Computed values

Task: estimate the r2SCAN+rVV10 result for kawazulite (Bi₂Te₂Se).
Answer: mean coefficient of linear thermal expansion at 1000 K 13.5 10⁻⁶/K and mean coefficient of linear thermal expansion at 1300 K 13.5 10⁻⁶/K

Q: What does r2SCAN+U give for NiFeO(PO₄) [Pnma, No. 62] (calculated at 300 K)?
A: The phonon thermal conductivity (κph) is 4.9 W/(m·K), the κL (isotopically pure) is 4.9 W/(m·K), the lattice contribution to the thermal conductivity with 100 nm grains is 3.5 W/(m·K), the lattice thermal diffusivity αL is 1.9 mm²/s, the volumetric specific heat at constant volume is 2.63 MJ/(m³ K) and the heat-capacity-weighted phonon–phonon linewidth in per cent of frequency is 2.1.